First-principles data

RhSbS3, two-dimensional structure by optPBE-vdW => ionization energy 5.28 eV
ordered InP0.2As0.8(1 0 0) slab in Imm2, no. 44, d_slab = 8.5 Å by HSE03 => ionization energy 5.30 eV
double perovskite WNiCa2O6(0 1 0) slab, d_slab = 11.0 Å by DFT-PBEsol => ionization energy 4.95 eV
SrRbCl2Br(1 0 1) slab in P4/mbm, no. 127, d_slab = 4.7 Å by hybrid DFT (HSE06) => ionization energy 7.72 eV